Simulation summary

compound  system  method  remark  net potential-energy increase ΔE_p after 11.8 fs [eV]  net potential-energy increase ΔE_p after 23.8 fs [eV]  net potential-energy increase ΔE_p after 35.8 fs [eV]  net potential-energy increase ΔE_p after 52.3 fs [eV]  net potential-energy increase ΔE_p after 70.3 fs [eV]  net potential-energy increase ΔE_p after 94.3 fs [eV]
hydroxylated monoclinic HfO2(-111), with 2.3 terminal OH, 2.3 bridging OH and 2.3 H2O per nm²  recoil ejection of Hf from the surface, Hf atom 2.31 Å below the topmost atom, with 6 Hf-O bonds to the surface, 20.85 eV recoil along the outward surface normal, 1.31 nm² cell, 0 K, single trajectory  r2SCAN molecular dynamics  may be off, as the trajectory didn't conserve energy well  2.10  5.05  7.38  9.51  11.53  12.48